Computed values

1. PdNi3GeSi in P21/m, (010) surface, 5.6 Å film: DFT-PBE surface energy γ 1.64 J/m2
2. Cd2HgSeTe2(11-20) slab in No. 156, film thickness 6.7 Å: PET-MAD-S 1.6 (machine-learned potential) surface energy γ 0.28 J/m2
3. intermetallic Pt3Au2Cu(100) slab in No. 12, film thickness 4.3 Å: EAM (force field) surface energy γ 1.92 J/m2
4. hcp Tb in P63/mmc, (0001) surface, 5.8 Å film: MACE-MPA-0 (machine-learned potential) (remark: not the ground state) surface energy γ 0.76 J/m2
5. ZB indium(III) phosphide(110) slab, film thickness 10.3 Å: PBE+D3 (remark: doubtful: it includes the strain energy of another functional's geometry) surface energy γ 0.81 J/m2; vs lab value: surface energy = 0.86 J/m² (single crystal, (110) face, indentation bend fracture)
6. PtPdSi2 in Pmc21, (010) surface, 18.2 Å film: DFT-PBE surface energy γ 1.88 J/m2
7. B-tantalum(V) oxide(001) slab, film thickness 13.4 Å: optB86b-vdW (remark: doubtful: it includes the strain energy of another functional's geometry) surface energy γ 1.90 J/m2
8. intermetallic AlCu(10-10) slab in No. 166, film thickness 6.4 Å: DFT-PBEsol (remark: doubtful: it includes the strain energy of another functional's geometry) surface energy γ 1.14 J/m2
9. CsCl-type rubidium chloride(110) slab, film thickness 11.0 Å: LAK (remark: doubtful: it includes the strain energy of another functional's geometry) surface energy γ 0.26 J/m2
10. MgBe2As2 in P-3m1, (11-20) surface, 3.8 Å film: DFT-PBEsol surface energy γ 0.69 J/m2
11. hafnium zirconium nitride (HfZrN2) in No. 123, (110)-oriented surface, film thickness 9.1 Å: DFT (LDA) (remark: doubtful: it includes the strain energy of another functional's geometry) surface energy γ 1.92 J/m2
12. Ga4AlP2As3 in R3m, (11-20) surface, 3.9 Å film: DFT-PBE (remark: doubtful: it includes the strain energy of another functional's geometry) surface energy γ 0.52 J/m2